Compound, Symmetry, Method, Remark, Top optical phonon [cm-1]
Ba5Mn5O13, P4/m, PET-OMat-S (machine-learned potential), without LO-TO splitting, 473